| compound | system | functional | remark | effective electron–electron correlation energy U [eV] |
|---|---|---|---|---|
| N dopant at the O site of amorphous In-Zn-O with cation ratio In:Zn = 1:1 | on the O site with neighbors Zn (1.93 Å), Zn (1.95 Å), In (2.05 Å) and Zn (2.18 Å) in the pristine host | DFT (r2SCAN) | a learned potential made the glass; not checked against measurements, and a related check on crystals missed; a single hole may be bound too weakly; one site in one model; in a larger cell the conduction band may take its electrons | 0.36 |
| N_O defect in melt-quenched amorphous InGaZnO₄ (quench rate: 3 K/ps) | oxygen site, original nearest neighbors: Zn 1.99 Å, In 2.03 Å, In 2.05 Å | HISS | a learned potential made the glass; not checked against measurements, and a related check on crystals missed; a single hole may be bound too weakly; one site in one model | 0.75 |
| N_O defect in a-In-Ga-Zn-O with a cation ratio of In:Ga:Zn = 2:1:1 | at an O site with original Zn–O bonds of 1.91 and 1.95 Å and In–O bonds of 2.18 and 2.28 Å | DFT (r2SCAN) | a learned potential made the glass; not checked against measurements, and a related check on crystals missed; a single hole may be bound too weakly; one site in one model | 0.53 |
| (O₂)_i in amorphous In–Ga–Zn–O (In:Ga:Zn = 10:1:1) | cavity-adjacent position occupied in the 0 charge state by spin-triplet O₂, with a 2.43 Å In–O bond and the second O uncoordinated by metal | DFT (r2SCAN) | a learned potential made the glass; not checked against measurements, and a related check on crystals missed; one site in one model | 0.31 |